Calculated properties

## Si: silicon with 2 Si added, structure d065af
PBEsol results
energy from the start: -0.25 eV

## HfO2: polar orthorhombic HfO2 with 4 C and 1 N added, and 3 O removed, in charge state +1, structure 403192
r2SCAN results
energy from the start: -6.36 eV